Crystal	Case	Theory	Remark	q(EF = E_VBM), Si0.25Ge0.75 [e]	Thermodynamically stable charge state at EF = E_CBM in Si0.25Ge0.75 [e]
near-interface Ge vacancy, SiO2 on relaxed (001) Si0.25Ge0.75	6.1 Å from interface 2 on the Si0.25Ge0.75 side, at a site with 3 Ge and 1 Si nearest neighbours	HISS	one site in one model; shallow levels aren't counted; a nearby site is lower; a lower state of another sort isn't counted	1	-2